compound; symmetry; system; method; remark; result
intermetallic LiAu2; P6/mmm, No. 191; -; DFT-PBEsol; -; lowest zone-center optical phonon frequency (negative if imaginary) -34.67 1/cm
potassium tungsten silver bromide (K2WAgBr6); Fm-3m, No. 225; at 1 GPa; DFT-PBE; -; DOS within ~0.2 eV of E_F 1.154 states/eV per atom
beta-cristobalite silicon(IV) oxide; Fd-3m, No. 227; +3.6% uniaxial strain along [001], other dimensions held; PBE+D3(BJ); -; "total energy per atom referenced to zero strain 12.37 meV atom⁻¹; uniaxial tensile stress (negative in compression) 6.447 GPa"
ordered InSe0.5S0.5; R3m, No. 160; -; optB88-vdW; -; volume 29.0 A^3/atom
NaMgAs; P4/nmm; -1.5% uniaxial strain along [100], other dimensions held; DFT-r2SCAN; -; "lowest zone-center optical phonon frequency (negative if imaginary) 84.61 1/cm; mean high-frequency relative permittivity 6.641; directionally averaged long-wavelength refractive index 2.577"
NbTiS3Se; P3m1, No. 156; -; PBE+D3(BJ); doubtful: the average over energy may be far from the value at the Fermi level itself, and can even change the other way; DOS within ~0.2 eV of E_F 0.600 states/eV per atom
barium lead titanium oxide (Ba2PbTiO6); Fm-3m, No. 225; -; DFT-PBEsol; -; effective mass of electrons 0.37 mₑ
strontium ruthenium sulfide (SrRuS3); Imma, No. 74; -; MACE-MPA-0 (machine-learned potential); doubtful: it relaxed to a cell whose proportions differ from the given one's by over 8%; formation energy -0.78 eV per atom
aluminum tantalum sulfide (AlTaS4); I41md, No. 109; -; SevenNet-0 (machine-learned potential); without LO-TO splitting; top zone-centre optical mode 408 1/cm
tantalum vanadium carbide (TaVC2); P4/mmm, No. 123; on the lattice of TaNbC2; DFT-PBE; -; "mean nearest-neighbor separation 2.240 angstrom; mean bond length between the V site and its 6 nearest neighbours 2.240 angstrom"
intermetallic CoNi3Al4; P4/mmm, No. 123; +1.5% biaxial strain in the (001) plane; DFT-PBEsol; -; volume 11.8 A^3/atom
cadmium tin copper oxide (Cd2SnCuO4); P4mm, No. 99; -; PBE+D3; -; volume 14.8 A^3/atom